Computed values

- InGaZnO$_{4}$ (amorphous, low density, 4.75 g/cm³), O atom (bonded to 2 In and 1 Ga at 1.85 to 2.15 Å), defect-free, quenched sample 5: LAK on r²SCAN geometries (remark: such values missed their lab check; a learned potential made the glass) C_Q(¹⁷O) 4.44 MHz